NbBr2 adsorbed on the (10-12) facet of NbSi2 with Si as the terminating layer was studied in rev-vdW-DF2 (remark: the surface itself rearranges), where its minimum bond length from adsorbed-species niobium to surface silicon equals 2.50 Å, its minimum Nb(ads)-Nb(surf) bond distance equals 2.81 Å, its minimum bond length from adsorbed-species bromine to surface niobium equals 2.77 Å and its longest niobium-bromine bond length in the adsorbate equals 2.68 Å.